Calculated properties

We ran r2SCAN+rVV10 on the band of the antisymmetric C-H stretch of CH3 bonded to Si (2 modes per cell) at the reacting site after the step SiH3CH3(g) → SiH2CH3* + H* (at the two atoms of one dimer (bare Si and bare Ge)) on Si(001)-2×1 surface without adsorbates (2.4 nm² cell) (remark: the product may have lower forms) and found that its average length of the bonds undergoing the stretching vibration is 1.094 Å and its Cartesian interatomic force constant along the bond is 30.2 eV/Å².

When the band of the Si-N stretch of NH2 bonded to Si (mixed with the motion of the slab's own bonds; one mode per cell) at the reacting site after the step N-H* + Hf(NEtMe)4 → N-Hf(NEtMe)3* + HNEtMe on NH$_{2}$-terminated α-cristobalite SiO$_{2}$(101) (4.9 NH$_{2}$/nm²) (1.6 nm² cell) is calculated with r2SCAN+rVV10 (remark: one of several forms of this termination; the product may have lower forms), the average length of the bonds undergoing the stretching vibration is 1.684 Å, the Cartesian interatomic force constant along the bond is 25.1 eV/Å² and the participation of the named motion in the band is 61 %.